DFT results

At the r²SCAN with HSE06 band edges level, the B_Al defect in monoclinic ordered In0.125Al0.875N in Cm, no. 8 (chemically ordered alloy, 4b site, 4 N neighbors, mean bond length 1.89 Å) (remark: such peaks were too low in GaN) shows a photoluminescence peak energy for radiative recombination of a conduction-band electron with the defect in charge state +1 of 2.65 eV.
According to r²SCAN with HSE06 band edges + a polaron self-interaction correction, Ga on Hf's site in HfSiO4 in I41/amd (remark: a charge may not be stable; such peaks were too low in GaN; this method missed its lab check on levels) has a photoluminescence peak energy for radiative recombination of a conduction-band electron with the defect in charge state 0 of 4.72 eV.